Simulation summary

formula	space group	theory	magnetic moment [μB/atom]
Ba$_2$CaH$_6$	I4/mmm, tetragonal	DFT-r2SCAN	0.00